Computed values

grain-boundary diffusion of Ga along the (11-21)[1-100] symmetric tilt boundary of hcp Ru was studied in GGA-PBEsol (remark: the same calculation in r2SCAN missed its lab check), where its relative energy of substitutional Ga, referenced to the most stable Ga state there equals 0.00 eV and its ΔE(Ga_Ru–V_Ru) vs. the lowest-energy Ga configuration there equals 1.88 eV. Within r²SCAN, Ga diffusion along the Σ11 (113)[1-10] symmetric tilt grain boundary in fcc Cu (remark: this method missed its lab check) is found to have a relative energy of substitutional Ga, referenced to the most stable Ga state there of 0.00 eV, a ΔE(Ga_Cu–V_Cu) vs. the lowest-energy Ga configuration there of 0.89 eV and a Ga interstitial(cy) energy relative to the Ga ground-state configuration there of 2.04 eV.